Calculated properties

Task: estimate the N12-SX result for the InAl2NAs2 (11-20) surface [P3m1] (3.9 Å film).
Answer: calculated smallest valence-to-conduction band gap at the same k-point 2.501 eV

Q: What does HSE06 give for Pb2Cd2SnSe5 [R-3m]?
A: The calculated smallest valence-to-conduction band gap at the same k-point is 0.929 eV.

Q: What does mBEEF give for the Tl2ZrSe3 (010) surface [P21/m] (8.0 Å film)?
A: The calculated smallest valence-to-conduction band gap at the same k-point is 2.276 eV.

Task: estimate the HSE12s+SOC result for the (0001) surface of YbAl2Ge2 [P-3m1] (6.7 Å film) (remark: doubtful).
Answer: calculated smallest valence-to-conduction band gap at the same k-point 1.342 eV

Task: estimate the r2SCAN+D3(BJ) result for a sheet of SbSeCl [P63mc] (3 layers) (remark: doubtful: the gap is so narrow that the bands may be crossed or inverted).
Answer: calculated smallest valence-to-conduction band gap at the same k-point 0.343 eV

Q: What does HSE06+D3(BJ) give for an ultrathin sheet of NbMoS3Se [Cm] (1 layer)?
A: The calculated smallest valence-to-conduction band gap at the same k-point is 0.528 eV and the largest atomic spin magnetic moment is 0.000 Bohr magnetons.

Q: What does HSE06 give for the SrGeF (11-20) surface [R-3m] (4.1 Å film)?
A: The calculated smallest valence-to-conduction band gap at the same k-point is 1.206 eV.

Task: estimate the r2SCAN+rVV10 result for the K2LiScCl6 (100) surface [I4/m] (6.9 Å film).
Answer: calculated smallest valence-to-conduction band gap at the same k-point 4.473 eV